C on O's site in a stack of monoclinic HfO2(010) between Pt(111) electrodes, 1.3 Å from the electrode's outer plane at interface 1, at a site bonded to 2 Hf + 1 Pt, 9.4×10¹³ per cm²
functional: HSE
remark: one site in one model; the defect moves or rebonds away from this site; run without spin; not checked against measurements
defect formation energy at the Fermi energy of the electrode relative to graphite and O$_{2}$ molecules: 3.11 eV